Calculated properties

We ran r²SCAN ΔSCF on r²SCAN+rVV10 geometries on a surface Hf atom (bonded to 6 O; 3.3 Å below the surface's top heavy atom; one of 4 alike) of amorphous HfO₂ with 6.7 OH groups/nm² (remark: its lab check passed, but had no case like this; one small patch, and a learned potential made the glass; less sure for a transition metal in a compound) and found that its core-level Hf 4f7/2 binding-energy shift (relative to the substrate's own line) is 0.26 eV, its initial-state part of the Hf 4f7/2 shift (relative to the substrate's own line) is 0.13 eV and its final-state (screening) part of the Hf 4f7/2 shift (relative to the substrate's own line) is 0.13 eV.

We ran r²SCAN ΔSCF on r²SCAN+rVV10 geometries on a Hf atom (bonded to O and 11 C, and to O of the surface) of intact adsorbed Hf(MeCp)2Me(OMe) on amorphous SiO₂ after drying, with 1.4 free OH/nm² and exposed, strained Si centers (θ = 0.69 nm⁻²) (remark: not checked against measurements; one small patch, and a learned potential made the glass; the surface is metastable, as it has a lower form; less sure for a transition metal in a compound) and found that its core-level Hf 4f7/2 binding-energy shift (relative to Hf bonded to O and 11 C in gaseous Hf(MeCp)2Me(OMe)) is 0.48 eV, its initial-state part of the Hf 4f7/2 shift (relative to Hf bonded to O and 11 C in gaseous Hf(MeCp)2Me(OMe)) is 1.27 eV and its final-state (screening) part of the Hf 4f7/2 shift (relative to Hf bonded to O and 11 C in gaseous Hf(MeCp)2Me(OMe)) is -0.79 eV.